{"formula": "the reaction N2H4* → 2 NH2* on Ru(0001) precovered with 9.8 CO per nm²", "case": "1.02 nm² cell", "xc": "rev-vdW-DF2", "remark": "not checked against measurements", "ΔE_rxn (species adsorbed separately) [eV]": -1.09}
{"formula": "vacant Si site near the SiO2/Si(001) interface (structural model 3)", "case": "d = 2.1 Å into Si from interface 1, 4 bonded Si neighbours", "xc": "hybrid DFT (HSE06)", "remark": "one site in one model; the defect moves or rebonds away from this site; includes a wider rearrangement of the stack; its rebonding leaves an atom further out short of a bond; this method missed its lab check; includes rebonding", "E − Ev of Si for the vertical +1 → 0 transition [eV]": 1.22, "E_relax after vertical transition (+1 → 0) [eV]": 0.76, "offset ΔQ of the potential energy minima in the configuration coordinate diagram, +1/0 [amu^½ Å]": 10.8}
{"formula": "[Zr(H3SiO4)(OH)2(H2O)3]⁺ dissolved in water", "case": "distorted octahedral, singlet, ligand bound by 1 O, protonated at O ×3; ligand, in any protonation state: silicate", "xc": "ωB97M-V/SMD//B3LYP-D4 with no outer waters", "q_IAO(Zr) [e]": 1.75, "IAO-derived net charge of bound H3SiO4 [e]": -0.45, "⟨q_IAO⟩ of the H₂O ligands [e]": 0.17, "average IAO charge per hydroxide ligand [e]": -0.41, "IAO partial charge of the most positively charged hydrogen atom [e]": 0.446}
{"formula": "threefold As with two Ga and one As neighbour, carrying a dangling bond, near the interface of Al2O3 on As-terminated GaAs(001)", "case": "1.6 Å into the GaAs from interface 2, the lower As-terminated (001) face of GaAs against Al2O3, total charge 0, reaction: As• + NH3 → As-NH2 + H", "xc": "DFT (r2SCAN)", "remark": "one path at one site in one model; the released atom ends up bonded, not free; an end point may not be fully relaxed; the bonds that change differ from those named; more than one step, with one saddle converged; the path dips below its start; the reactants have a lower arrangement; not checked against measurements", "Ea,fwd [eV]": 0.41}
{"formula": "beta-SiC", "case": "pair made of a B-for-C substitution and a B-for-Si substitution (B_{C}–B_{Si}), 3C polytype, charge +1, spin 1/2, about Cs symmetry, nucleus: C with 4 Si at 1.88 to 1.89 Å, 6.16 Å from the atom with the most spin, mean of 2 alike", "xc": "r²SCAN on HSE06 geometries", "remark": "probably depends on the cell's size", "site spin magnetisation (Voronoi-cell integration) [electrons]": 0.022}
{"formula": "hydroxylated monoclinic HfO2(-111), with 2.3 terminal OH and 2.3 bridging OH per nm², after 4.6 exchanges per nm² of OH for Cl", "case": "one impact of a neutral 25 eV Ar atom, incident along the normal, on a line that passes 0.71 Å from Cl 1.5 Å above the top and 0.86 Å from Hf 0.8 Å below the top, slab at 0 K", "xc": "r²SCAN molecular dynamics", "remark": "one trajectory, not a mean", "largest recoil energy imparted to any one chlorine atom of the target [eV]": 12.10}
{"formula": "extra W atom in borosilicate glass with four B to 15 Si", "case": "EF − E_VBM = Eg/2", "xc": "PBEsol on r²SCAN geometries", "remark": "not checked against measurements; the glass is a bond-switching model; no lower charge was tried", "thermodynamically stable charge state [e]": 0.00}
{"formula": "cubic InP", "sg": "F-43m", "case": "pair made of a Be-for-In substitution and a S-for-P substitution (Be_{In}–S_{P}), charge 0, C3v symmetry, local vibrational mode: the highest of 6, 2-fold degenerate", "xc": "DFT (r2SCAN)", "harmonic frequency [cm-1]": 472, "harmonic vibrational frequency (64-site supercell, single k-point) [cm-1]": 480}
{"formula": "rutile TiO2", "sg": "P42/mnm", "case": "Mo-for-Ti substitution (Mo_{Ti}), charge +1, spin 1/2, about Cs symmetry, nucleus: Ti with 6 O at 1.91 to 2.02 Å, 2.99 Å from the atom with the most spin, mean of 2 alike", "xc": "PBEsol on HSE06 geometries", "remark": "not checked against measurements; its structure isn't quite that of the measured centre", "CQ(⁴⁷Ti) [MHz]": -14.6}
{"formula": "the reaction CH3* → CH2* + H* on Si-terminated PtSi(011) (axes b < a < c) precovered with 3.8 CH3 per nm²", "case": "1.58 nm² cell", "xc": "rev-vdW-DF2", "remark": "not checked against measurements", "ΔE_rxn (species adsorbed separately) [eV]": 0.73}
{"formula": "hawleyite (CdS)", "case": "K-for-Cd substitution (K_{Cd})", "xc": "r²SCAN with HSE06 band edges + a polaron self-interaction correction", "remark": "a charge may not be stable; this method missed its lab check", "transition level ε(−1/0) measured from the VBM [eV]": 0.72, "transition level ε(−1/0) measured down from the CBM [eV]": 1.38}
{"formula": "dissociation of adsorbed CH3CH(CH3)OH into adsorbed CH3CH(CH3)O and H on C6H6-precovered Mo(110) (1.7 C6H6 per nm²)", "case": "supercell area of 1.75 nm²", "xc": "rev-vdW-DF2", "remark": "this method missed its lab check on clean surfaces' barriers; any barrier to entering the layer is left out", "Ea,app (from the gas-phase reactant) [eV]": -0.67}
{"formula": "zinc-blende AlAs", "sg": "F-43m", "case": "pair made of a Be-for-Al substitution and a H interstitial defect (Be_{Al}–H_{i}), charge 0, atom: As with 1 H at 1.53 Å and 3 Al at 2.47 Å, 1.5 Å from the defect", "xc": "PBEsol ΔSCF on r²SCAN geometries", "remark": "such values missed their lab check; one k-point can split like atoms by about 0.3 eV", "As 3d core-level binding energy shift from the defect-free crystal [eV]": 0.61}
{"formula": "bare h-La2O3(0001)", "case": "surface O atom (bonded to 4 La; 1.0 Å below the adsorbate-free surface's top heavy atom) beside reacted SiH2Cl2 (split into ClH2Si (on La and O) and Cl (on La)), surface coverage 0.83 nm⁻²", "xc": "HSE06 ΔSCF on r²SCAN+rVV10 geometries", "remark": "its lab check passed, but had no case like this; the substrate's O line converged slowly; other products may be lower; a little less sure, as it converged slowly", "O 1s chemical shift referenced to the substrate's own O 1s line [eV]": -0.16}
{"formula": "dissociative ionization of gaseous Mn(SiH3)(CO)4 by electron impact to give Mn(SiH3)(CO)3 + CO⁺ + 2 e⁻", "xc": "r²SCAN-D4//ωB97X-D3(BJ)", "remark": "not checked against measurements; the double hybrid and the other functionals disagree; a ground state's spin is unsure", "thermodynamic threshold energy at 0 K [eV]": 15.83}
{"formula": "amorphous mixed oxide of indium, gallium and zinc in the atomic proportions 2:1:3", "case": "H on metal at an O vacancy holding one H (charge +1)", "xc": "HSE06 on r²SCAN geometries", "remark": "such values missed their lab check, which had only other elements; a learned potential made the glass; some sites include a lasting rearrangement of the glass", "⟨abs(C_Q)⟩ of ²H over 6 sites bonded to 1 In and 1 Zn [MHz]": 0.051}
{"formula": "Mo-site Cu in free-standing 2H-MoTe2 single layer", "xc": "rev-vdW-DF2", "remark": "such values missed their lab check", "transition level ε(−1/0) measured from the VBM [eV]": 0.55, "transition level ε(−1/0) measured down from the CBM [eV]": 0.56, "transition level ε(−2/−1) measured down from the CBM [eV]": -0.32}
{"formula": "interstitial Fe atom in fluorinated silicate glass (SiOF) containing 7% F", "case": "q = -1, EF = Eg/2 above the VBM, average of the lowest-energy sites of all cells", "xc": "HSE06 on r²SCAN geometries", "remark": "not checked against measurements; the glass is a bond-switching model", "incorporation energy relative to an isolated Fe atom [eV]": 1.99}
{"formula": "low-cristobalite SiO2(101) (single-silanol coverage: 4.9 nm⁻²)", "case": "band of the bend of OH bonded to Mg and Si (mixed with the Si-O stretch of OH bonded to Mg and Si; the lower in wavenumber of 2 such; one mode per cell) at the reacting site after the step Mg-O-H* + HfCl4 → Mg-O-HfCl3* + HCl (earlier: MgCp2 binds at O-H and loses Cp as CpH, then H2O replaces the grafted group's Cp with OH, releasing CpH), 1.6 nm² surface cell", "xc": "rev-vdW-DF2", "remark": "such values missed their lab check in r2SCAN+rVV10; the product may have lower forms", "harmonic vibrational frequency [cm-1]": 942}
{"formula": "the reaction Si3H8* → SiH3SiH2* + SiH3* on Si-terminated tetragonal WSi2(112) precovered with 4.8 CH3 per nm²", "case": "1.24 nm² cell", "xc": "r²SCAN+rVV10//rev-vdW-DF2", "remark": "the same calculation in rev-vdW-DF2 missed its lab check on clean surfaces' barriers; the barrier may be too high, as the path starts above the reactants' lowest state; the layer rearranges into a higher form than its reference, and a lower one may exist; DFT didn't follow the whole path", "reaction barrier measured from the adsorbed reactant [eV]": 1.80, "Ea,app (from the gas-phase reactant) [eV]": 1.42, "TS energy shift, covered minus clean surface, gas-referenced [eV]": 1.50}
{"formula": "cubic Os1 Si1", "sg": "Pm-3m", "case": "freestanding [110]-oriented nanowire, 0.48 nm in diameter,, 6-atom Os3Si3 repeat unit, competing spin configuration, largest moment 0.08 μB, sum of moments 0.07 μB", "xc": "DFT (r2SCAN)", "remark": "partly reconstructed from the ideal cut", "energy per 6-atom cell relative to the nonmagnetic state [eV]": 0.001}
{"formula": "hydroxylated w-ZnO(0001) with a bridging OH coverage of 5.6 nm⁻²", "case": "surface O atom (bonded to H and Zn; accepting an H bond from O; 0.6 Å above the adsorbate-free surface's top heavy atom) beside the adsorbed product of the step O-SnMe3* + H2O → O-SnMe2(OH)* + CH4 (earlier: SnMe4 binds at O-H and loses Me as CH4), surface coverage 0.92 nm⁻²", "xc": "r²SCAN ΔSCF on r²SCAN+rVV10 geometries", "remark": "its lab check passed, but had no case like this; the slab has an unscreened polarization field; the slab's own field lowers the top's lines by roughly 0.2 eV against the substrate's; the product may have lower forms", "EB(O 1s) (adsorbate-free surface E_vac = 0, calibrated to one experimental line) [eV]": 534.13, "O 1s chemical shift referenced to the substrate's own O 1s line [eV]": 0.85, "O 1s initial-state shift vs. the substrate line [eV]": -0.30}
{"formula": "wurtzite GaN with Ca on 18.8% of the cation sites and compensating vacancies on 6.25% of the N sites", "case": "stress-free, one quasi-random Ga39Ca9N45 cell", "xc": "DFT (LDA)", "remark": "not checked against measurements; the gap is narrow, which makes responses unsure", "basal-plane static dielectric constant at fixed strain": 11.71, "ε33^S (static)": 13.09}
{"formula": "one additional Mg atom in an amorphous SiOₓ network with x = 1.75", "case": "EF − E_VBM = Eg/2", "xc": "DFT (r2SCAN)", "remark": "not checked against measurements; the glass is a bond-switching model; no lower charge was tried", "thermodynamically stable charge state [e]": 0.00}